Simulation summary

According to SevenNet-0 (machine-learned potential), Ga₄Al₃Sb₃As₄ (Imm2) has a B_0 of 50 GPa.
At the DFT (PBEsol) level, ZnSiSe (P3m1) shows a B_0 of 69 GPa.
At the PET-OMat-S (machine-learned potential) level, CuCo2CrO4 (C2/m) shows a B_0 of 156 GPa.
At the DFT (PBEsol) level, ordered Mg₀.₅Cd₀.₅Se (P-4m2) shows a B_0 of 50 GPa.
At the MACE-MPA-0 (machine-learned potential) level, BaSrO2 (P4/mmm) shows a B_0 of 73 GPa.
According to DFT (PBEsol), Mg₃TaO₄ (Cmmm) (on the lattice of Mg3VO4) has a B_0 of 210 GPa.
At the r2SCAN meta-GGA level, rock-salt PbTe (Fm-3m) shows a B_0 of 42 GPa. When it is measured, the bulk modulus is 40.1 GPa.
According to DFT (PBEsol), PtCoAl (C2/m) has a B_0 of 207 GPa.
At the PET-OMAD-S (machine-learned potential) level, AgBGe₄N₄ (P-43m) (remark: doubtful: the cell is unstable against strain in DFT) shows a B_0 of 33 GPa.
According to optB88-vdW, Sr₂PtCoSi₂ (P-4m2) (remark: doubtful: it relaxed to a cell whose proportions differ from the given one's by over 8%) has a B_0 of 35 GPa.
At the SevenNet-l3i5 (machine-learned potential) level, indium arsenate (P2₁/c) shows a B_0 of 164 GPa.
According to PET-OMAD-S (machine-learned potential), Ga₂Al₄N₃As₃ (Cm) (remark: doubtful: this method may have relaxed the cell to another structure than the given one) has a B_0 of 68 GPa.
At the DFT (PBEsol) level, Li₃NbS₃Se (R3m) shows a B_0 of 11 GPa.
At the PET-OMat-S (machine-learned potential) level, Ge₇C (Pmm2) shows a B_0 of 69 GPa.
At the MACE-MPA-0 (machine-learned potential) level, Nb₄B₂TiSe (P-6m2) shows a B_0 of 148 GPa.
According to EAM (force field), Co₃Cu₂Al (C2/m) (remark: doubtful: it relaxed to a cell whose proportions differ from the given one's by over 8%) has a B_0 of 98 GPa.
According to r2SCAN meta-GGA, Zr₆SiP₂ (P-62m) has a B_0 of 140 GPa.
At the DFT-LDA level, PdTeSe (Pmn21) shows a B_0 of 104 GPa.
According to HSE06 hybrid DFT, K2TlInSb2 (Cm) has a B_0 of 19 GPa.
At the PET-OMat-S (machine-learned potential) level, Ru₃NiAl₆ (Amm2) shows a B_0 of 164 GPa.
According to DFT (PBEsol), Ta₄Ni (I4/m) has a B_0 of 209 GPa.
According to DFT (PBEsol), Ta₃HgN (Cmcm) has a B_0 of 221 GPa.
At the PET-MAD-S 1.6+D3(BJ) (machine-learned potential) level, HgB2C8N8 (P-3m1) (on the lattice of ZnB2C8N8) shows a B_0 of 22 GPa.
At the vdW-DF-cx level, TeAsBr (P3m1) shows a B_0 of 37 GPa.